DFT results

the gas-phase dissociative ionization e⁻ + MeNO2 → CH2NO2 + H⁺ + 2 e⁻, parent molecule: nitromethane / ωB97M-V//ωB97X-D3(BJ) / Eth (thermochemical, 0 K) 17.74 eV
gas-phase dissociative ionization e⁻ + Ga(SMe)3 → Ga(SMe)2⁺ + SMe + 2 e⁻ / PBE0-D3(BJ)//ωB97X-D3(BJ) (remark: not checked against measurements) / Eth (thermochemical, 0 K) 9.99 eV
gas-phase dissociative electron attachment e⁻ + furan → C4H3O⁻ (SMILES [c]1ccoc1) + H / PBE0-D3(BJ)//ωB97X-D3(BJ) (remark: not checked against measurements) / Eth (thermochemical, 0 K) 3.53 eV
H-loss channel forming SnF⁻ in DEA to gaseous SnHF / ωB97M-V//ωB97X-D3(BJ) (remark: not checked against measurements) / Eth (thermochemical, 0 K) 1.49 eV
gas-phase ion-pair formation e⁻ + GeMe3(NMe2) → GeMe2(NMe2)⁺ + CH3⁻ + e⁻ / r2SCAN-D4//ωB97X-D3(BJ) (remark: not checked against measurements) / Eth (thermochemical, 0 K) 8.88 eV
e + NiCl₂(NH₃) → NH₃ + NiCl₂+ + 2e (dissociative ionization, gas phase) / ωB97M-V//ωB97X-D3(BJ) (remark: not checked against measurements; a ground state's spin is unsure; spin-contaminated) / Eth (thermochemical, 0 K) 12.57 eV
gas-phase ion-pair dissociation e⁻ + Si(O)H(OH) → SiO(OH)⁺ + H⁻ + e⁻ / r2SCAN-D4//ωB97X-D3(BJ) (remark: not checked against measurements) / Eth (thermochemical, 0 K) 12.15 eV
gas-phase ion-pair formation e⁻ + SiCpCl2 → SiCpCl⁺ + Cl⁻ + e⁻ / B2GP-PLYP-D3(BJ)//ωB97X-D3(BJ) (remark: not checked against measurements) / Eth (thermochemical, 0 K) 7.13 eV
gas-phase dissociative electron attachment e⁻ + GaMe2(iBu) → GaMe2 + iBu⁻ / ωB97M-V//ωB97X-D3(BJ) (remark: not checked against measurements) / Eth (thermochemical, 0 K) 3.04 eV
gas-phase dissociative ionization e⁻ + SnHMe → SnH + CH3⁺ + 2 e⁻ / r2SCAN-D4//ωB97X-D3(BJ) (remark: not checked against measurements) / Eth (thermochemical, 0 K) 12.26 eV
gas-phase dissociative ionization e⁻ + Ru(OMe)2 → Ru(OMe) + OCH3⁺ (rearranged) + 2 e⁻ / ωB97M-V//ωB97X-D3(BJ) (remark: not checked against measurements) / Eth (thermochemical, 0 K) 10.48 eV
Br-loss channel forming BCl⁻ in DEA to gaseous BClBr / CCSD(T)//ωB97X-D3(BJ) (remark: not checked against measurements) / Eth (thermochemical, 0 K) 2.64 eV